Calculated properties

1. 4H-SiC, Sc_Si–P_Si center, 4H polytype, charge +1, C1 symmetry, local vibrational mode: the only one, mostly of atoms other than the defect's P, in a phonon gap: DFT (r2SCAN) (remark: its lab check passed, but had no case like this) harmonic wavenumber 674 cm-1, harmonic wavenumber (¹³C in place of ¹²C at a C 1.75 Å from the defect's P) 658 cm-1
2. SiH₃(NiPr₂) on clean Cu₂O(111), coverage 0.81 per nm², intact: ωB97M-V//r²SCAN+rVV10 (remark: not checked against measurements; at best metastable, as a reacted form is lower in r2SCAN+rVV10) adsorption energy (negative if bound) -1.36 eV
3. Ir(111), with a quarter layer of O in fcc hollows (2×2), after adsorbing 7.9 F per nm², removal of one surface atom as IrF(g), 1.02 nm² cell: rev-vdW-DF2//r²SCAN+rVV10 (remark: not checked against measurements; a rebuilt layer, which a real surface needn't reach; an upper bound) removal energy (at the easiest site found, with any ligands taken from the surface) 7.25 eV
4. zinc-blende GaAs [F-43m], N on As's site next to O on As's site, charge 0, spin 1/2, about Cs symmetry, nucleus: O with 3 Ga at 1.99 to 2.00 Å, part of the defect, 3.26 Å from the atom with the most spin: r²SCAN on HSE06 geometries (remark: this charge is never the stable one) quadrupole coupling eQVzz/h of ¹⁷O 7.03 MHz, net spin on the atom (in its Voronoi cell) 0.055 electrons
5. Ge4 S3 Se1 [P-1], Cu_Ge, an ordered alloy, on the 2i site with 2 S + 1 Se neighbours at a mean 2.48 Å, with the pure elements as reservoirs: r²SCAN+rVV10 with HSE06 band edges (remark: not checked against measurements) formation energy with Fermi level in mid gap 0.10 eV, most stable charge with Fermi level in mid gap -1 e
6. hydroxylated (101) face of α-cristobalite SiO₂ with 4.9 OH nm⁻² present as single silanols, band of the bend of OH bonded to Si (the higher in wavenumber of 2 such; one mode per cell) at the reacting site before the step Zn-O-H* + HfCl4 → Zn-O-HfCl3* + HCl (earlier: ZnMe2 binds at O-H and loses Me as CH4, then H2O replaces the grafted group's Me with OH, releasing CH4), 1.6 nm² cell: rev-vdW-DF2 (remark: not checked against measurements) infrared intensity (per cell, field normal to the surface) 15 km/mol
7. rutile SnO₂, Ni_Sn, in its lowest form at each charge: hybrid DFT (HSE06) (remark: the supercell may bias an open shell's anisotropy; not checked against measurements) slope of the formation energy with tensile biaxial strain in the (001) plane (charge -2, Fermi level at the valence band top) -38 meV/%, slope of the formation energy with tensile strain under uniaxial stress along [100] (charge -2, Fermi level at the valence band top) -8 meV/%
8. amorphous indium gallium zinc oxide with an atomic ratio of In:Ga:Zn = 2:1:3, Zn atom (bonded to 4 O; to 5 O without the defect; 3.02 Å from the defect) at an O vacancy (charge +2; the missing O was bonded to 2 In and 2 Zn; nearest metals In at 2.3 Å, In at 2.6 Å, Zn at 2.7 Å, Zn at 3.0 Å and Zn at 3.1 Å): LAK on r²SCAN geometries (remark: such values missed their lab check; a learned potential made the glass) quadrupole coupling C_Q of ⁶⁷Zn -16.4 MHz
9. diamond cubic Si, Te_Si–Te_Si center, charge +1, spin 1/2, about C3v symmetry, nucleus: Si with 3 Si at 2.33 to 2.34 Å and 1 Te at 2.57 Å, with the most spin, mean of 3 alike: hybrid DFT (HSE06) (remark: probably depends on the cell's size; the isotropic part lacks core polarization) principal ²⁹Si hyperfine value (smallest in size) -2.07 MHz, principal ²⁹Si hyperfine value (middle in size) -2.16 MHz, principal ²⁹Si hyperfine value (largest in size) -29.9 MHz
10. single oxygen vacancy near the interface between (100)-oriented orthorhombic HfO₂ and the amorphous Al₂O₃ beneath it, 5.9 Å into the orthorhombic HfO2 from interface 1, at a site bonded to 3 Hf: DFT (r2SCAN) (remark: one site in one model; a metastable level in HSE06; the defect moves or rebonds away from this site; the same calculation in HSE06 missed its lab check) transition level above valence band of orthorhombic HfO2 (+2/+1) 4.45 eV
11. atomic N adsorbed on Ru(0001) precovered with 1.3 cod per nm², 1.59 nm² cell, cod: 1,5-cyclooctadiene: r²SCAN+rVV10//rev-vdW-DF2 (remark: the same calculation in rev-vdW-DF2 missed its lab check on clean surfaces) formation energy (against NH3(g) and H2(g)) -0.39 eV
12. Hf1 O2 [Pca2₁], Y_Hf–Y_Hf center, charge -1, spin 1/2, about C1 symmetry, nucleus: Hf with 7 O at 2.05 to 2.21 Å, 2.12 Å from the atom with the most spin: hybrid DFT (HSE06) (remark: this charge is never the stable one; the electron may be partly the host's own; the isotropic part lacks core polarization) principal ¹⁷⁷Hf hyperfine value (smallest in size) -17.9 MHz, principal ¹⁷⁷Hf hyperfine value (middle in size) -18.2 MHz, principal ¹⁷⁷Hf hyperfine value (largest in size) -20.1 MHz
13. short-circuited metal-insulator-metal stack (metal: Pt(111), insulator: wurtzite Al₀.₆₇Sc₀.₃₃N(0001)), 8 cation planes thick, ordered alloy with zigzag chains of the rarer cation, fcc Pt strained to fit the film, abrupt single-domain model, with Hf in place of all the outermost cations at its top interface, polarized away from the top interface: PBEsol on r²SCAN+rVV10 geometries (remark: the same calculation in HSE06 missed its lab check) electron barrier (interface that the polarization points away from) 2.13 eV, electron barrier (interface that the polarization points toward) 1.60 eV, hole barrier (interface that the polarization points away from) 0.38 eV, hole barrier (interface that the polarization points toward) 0.91 eV
14. reaction CH* → C* + H* on Al/Cu-terminated η2-CuAl(001) (axes b < c < a): RPBE//rev-vdW-DF2 (remark: not checked against measurements) reaction energy (each species adsorbed separately) 0.84 eV
15. the reaction Mo(C6H6)2(g) + 6 NH3(g) → Mo(s) + C6H6(g) + 6 HCN(g) + 9 H2(g): RPBE//rev-vdW-DF2 (remark: this method missed its lab check, putting depositions too far uphill) electronic reaction energy 10.38 eV, reaction free energy with each gas at 1 bar (200 °C) 2.32 eV, reaction free energy with each gas at 1 bar (300 °C) 1.08 eV, reaction free energy with each gas at 1 bar (400 °C) -0.19 eV
16. NiCl₂* → NiCl* + Cl* on Al/Ni-terminated NiAl(110) with 3.2 preadsorbed CH₃CH(CH₂)CH₃ per nm², 0.94 nm² cell: r²SCAN+rVV10//rev-vdW-DF2 (remark: the same calculation in rev-vdW-DF2 missed its lab check on clean surfaces' barriers; any barrier to entering the layer is left out) energy of the transition state relative to the gas-phase reactant -2.49 eV
17. O vacancy defect near the interface of an amorphous Al₂O₃ film with a β-Ga₂O₃(-201) substrate, 3.3 Å into the β-Ga2O3 from interface 1, total charge +2, reaction: H in the O vacancy + H on a nearby anion → the vacancy + H2: DFT (r2SCAN) (remark: one path at one site in one model; only H's modes are counted; not checked against measurements) zero-point correction to the forward barrier (with hydrogen) -0.136 eV, zero-point correction to the forward barrier (with deuterium) -0.096 eV, zero-point correction to the reverse barrier (with hydrogen) -0.016 eV, zero-point correction to the reverse barrier (with deuterium) -0.011 eV, zero-point correction to the reaction energy (with hydrogen) -0.120 eV, zero-point correction to the reaction energy (with deuterium) -0.085 eV
18. Si-terminated NbSi₂(10-12) with one Nb atom 0.7 Å below the surface replaced by Ir: RPBE on rescaled rev-vdW-DF2 geometries (remark: the same calculation in rev-vdW-DF2 missed its lab check on pure metals) substitution energy (Ir taken from solid Ir, Nb returned to solid Nb) -0.25 eV, segregation energy (from the like site 4.1 Å deep, negative if this site is favored) -1.21 eV
19. Ni(C₂H₅)Cl···Al(C₂H₅)₂Cl product complex formed by gas-phase ligand exchange between NiCl₂ and Al(C₂H₅)₃, triplet: PBE0-D3(BJ)//ωB97X-D3(BJ) (remark: not checked against measurements) enthalpy at 298 K relative to the separated reactants -176.4 kJ/mol
20. Rh_Ti in C49-TiSi₂(021) (Si termination, site depth 1.3 Å), axes a < c < b: BEEF-vdW on rescaled rev-vdW-DF2 geometries (remark: the same calculation in rev-vdW-DF2 missed its lab check on pure metals; the real surface would probably be partly covered by its own adatoms) substitution energy (Rh taken from solid Rh, Ti returned to solid Ti) 0.96 eV, segregation energy (from the like site 4.5 Å deep, negative if this site is favored) -0.72 eV
21. amorphous indium gallium zinc oxide with an atomic ratio of In:Ga:Zn = 1:1:2, Ga atom (bonded to 4 O at 1.81 to 1.86 Å), defect-free, quenched sample 8: HSE06 on r²SCAN geometries (remark: such values missed their lab check; a learned potential made the glass) quadrupole coupling C_Q of ⁷¹Ga 9.8 MHz
22. C1 W1 [P-6m2], WC-type structure, in tension along [0001], other stresses relaxed: DFT (r2SCAN) (remark: past the first instability in r2SCAN) stiffness of the softest long-wavelength acoustic wave (at 15% tensile strain) 127.1 GPa, stiffness of the softest long-wavelength acoustic wave (at 22.5% tensile strain) 48.2 GPa
23. added oxygen atom in amorphous NbN, in one cell, at the most stable site, with nearby atoms Nb 2.09, Nb 2.17, Nb 2.19, Nb 2.26, Nb 2.35 Å away, without zero-point energy: DFT (r2SCAN) (remark: not checked against measurements; a cell of the glass isn't fully settled; a learned potential made the glass) solution energy at the most stable site (per atom, from triplet O2 gas) -4.32 eV
24. diffusion of the Mo vacancy in bulk tetragonal MoSi2: rev-vdW-DF2 (remark: the same calculation in r2SCAN missed its lab check) migration barrier 5.41 eV